Within LDA, InAl7N8 (P3m1) is found to have a V/N of 10.8 Å³/atom.

Within LDA, KHI2 (I4/mcm) is found to have an average electron effective mass of 0.83 m₀.